Al on Zr's site next to La on Hf's site in HfZrO4 [Pc] (polar orthorhombic phase, Hf and Zr in alternate (001) planes, charge -1, spin 1/2, about C1 symmetry, nucleus: La with 8 O at 2.32 to 2.77 Å, part of the defect, 2.49 Å from the atom with the most spin) was studied in HSE06 (remark: this charge is never the stable one; the isotropic part lacks core polarization), where its smallest-magnitude principal value of the HFC tensor A(¹³⁹La) equals 24.9 MHz, its intermediate-magnitude principal value of the ¹³⁹La hyperfine tensor equals 25.3 MHz and its principal ¹³⁹La hyperfine coupling of largest magnitude equals 80.1 MHz.
Within DD-PBE0 on HSE06 geometries, the Mg_Hf–Mg_Hf pair in HfO₂ [Pca2₁, #29] (defect charge -1, electron spin 1/2, point symmetry ~C1) (remark: this charge is never the stable one; the electron may be partly the host's own) is found to have a sum of Hf atomic spin populations of 0.00 electrons, a sum of Mg atomic spin populations of 0.01 electrons and a sum of O atomic spin populations of 0.99 electrons.
Within harmonic transition-state theory on rev-vdW-DF2, Br transfer from adsorbed MoOBr₂ to the Mo/Si-terminated tetragonal MoSi₂(110) surface to give MoOBr* and Br* (remark: this method missed its lab check on barriers) is found to have a log10 of the forward rate constant in s⁻¹ at 200 °C of 5.3, a log10 of the forward rate constant in s⁻¹ at 300 °C of 6.7, a log10 of the forward rate constant in s⁻¹ at 400 °C of 7.7 and a 300 °C reverse rate constant per site at unit coverages, log10(k/s⁻¹) of 7.4.
Within binary-encounter-Bethe (BEB) theory on Hartree-Fock orbitals with an ωB97M-V threshold, gaseous Ti(NCO)(NMe2)3 (name: tris(dimethylamido)(isocyanato)titanium) (remark: not checked against measurements) is found to have a σ_max (total electron-impact ionization) of 30.7 Å² and a peak position of the electron-impact ionization cross section of 79 eV.
thermal ALD of CuAl2 on Al/Cu-terminated θ-CuAl2(101) from [Cu(Me-amd)]2, then Al(CH3CH(CH2)CH3)3 (doses: 10 Pa for 2 s then 100 Pa for 10 s, with 5 s purges, Me-amd: N,N'-dimethylacetamidinate) was studied in a mean-field microkinetic model on rev-vdW-DF2 (worse than guessing on published processes) (remark: this model missed its lab check; growth from the precursor alone may be false; the precursor already loosens a ligand as it lands; the model has no sink for the precursor's carbon, so any that stays limits growth; saturation is unsure, as dense layers rebuild the surface; no growth of CuAl2, with solid C favoured; that may be false, as this functional puts deposition too far uphill; the co-reactant alone keeps depositing its own metal; a gap in growth may be false, as a full layer can jam in the model), where its net Al GPC at 200 °C equals 0.00 atoms/nm², its net Cu GPC at 200 °C equals 0.00 atoms/nm², its net Al GPC at 300 °C equals 0.00 atoms/nm² and its net Cu GPC at 300 °C equals 0.00 atoms/nm².
The etch step (*Ge)GeF3 + HCl(g) → *GeH + GeClF3(g) (HCl breaking the last Ge-Ge back bond; once the site has reacted with 2 HF) on (111) surface of germanium with every outermost atom terminated by a single hydrogen atom (supercell cross-section 1.25 nm²) was studied in HSE06-D3(BJ)//r²SCAN+rVV10 with a ωB97M-V cluster correction (remark: not checked against measurements; may include the relief of strain in an etched pit), where its ΣE(isolated products) − ΣE(isolated reactants) equals -0.03 eV, its adsorbed product complex energy with respect to the isolated reactants equals -0.39 eV and its energy required to desorb the volatile reaction product equals 0.36 eV.
Within rev-vdW-DF2, an ordered monolayer of the thiol C6H6S (R-SH → RS* + H*, R = phenyl, H* on a surface anion) on uncoated wurtzite-phase ZnO (101̄0) (2.39 molecules per square nanometre, with 2 in the computational cell) (remark: not checked against measurements) is found to have a reaction energy per molecule relative to the uncoated surface and gas-phase molecules (negative = favorable) of -2.31 eV and a ΔE_rxn per unit area (vs uncoated surface + gas, negative if exothermic) of -5.5 eV/nm².
Within ωB97M-V/SMD//B3LYP-D4 with no outer waters, [TiO(C₃H₄O₃)(OH)₂]²⁻ dissolved in water (distorted trigonal bipyramidal, singlet, ligand bound by 1 alcohol O and 1 carboxyl O; ligand, in any protonation state: L-lactate) is found to have a highest occupied orbital eigenvalue εH of -9.219 eV, a lowest unoccupied MO energy (orbital may be spatially diffuse) of 0.922 eV, a ΔE_solv (continuum model) of -851.3 kJ mol⁻¹ and a total dipole moment (COM origin) of 5.07 D.